Computed values

HISS run on interstitial H in amorphous In-Ga oxide (In:Ga = 1:5), 180-atom sample no. 8, Fermi level at the conduction band minimum, against ½H2 (remark: a learned potential made the glass; not checked against measurements) finished: formation energy of the energetically most favourable site, charge +1 = -0.05 eV, most-stable-site formation energy (charge -1, only hydridic H counted at -1) = 0.04 eV, formation energy of a hydroxyl with two nearby trapped electrons at the most stable site in charge state -1 = -0.46 eV
r2SCAN+rVV10 run on uncovered monoclinic HfO2 (-111), ligand transfer O* + SO2Cl2 → O-SO2Cl* + Cl*, which hands Cl to a top Hf atom (originally bonded to 6 O), A = 1.31 nm² per surface cell (remark: the ligand ends on another atom) finished: Cl-Hf distance in the product between the atoms that were meant to bond = 4.94 Å, length of the S–O bond formed in the reaction, in the product geometry = 1.52 Å